Calculated properties

Task: estimate the PBEsol on rescaled r2SCAN geometries result for a free-standing 1.2 nm diameter [100] nanowire of TaP (I41md) (24 atoms per repeat, as Ta12P12, in a competing spin state with moments of up to 0.12 μB that sum to 0.07 μB) (remark: functionals differ widely on its moments).
Answer: relative energy per 24-atom cell (above its spin state with moments of up to 0.17 μB that sum to 0.09 μB) 0.025 eV